Calculations on an O atom (bonded to 1 In and 2 Ga at 1.82 to 2.35 Å) in InGaZnO4 in a low-density amorphous state at 4.75 g/cm³ (pristine, quenched model 8) with LAK on r²SCAN geometries (remark: such values missed their lab check; a learned potential made the glass) yield a NQCC C_Q for ¹⁷O of 4.48 MHz.